{"compound": "ZrMoN₂", "space_group": "P3̄m1", "method": "PBE", "E_f [eV atom⁻¹]": -0.8}
{"compound": "cubic Laves phase LuAl₂", "space_group": "Fd3̄m", "method": "r²SCAN", "remark": "without LO-TO splitting", "highest phonon wavenumber at q = 0 (without LO–TO splitting) [cm-1]": 430}